Task: estimate the DFT (PBEsol) result for ordered Al₀.₂₅In₀.₇₅N (P4̄3m).
Answer: bulk modulus 150 GPa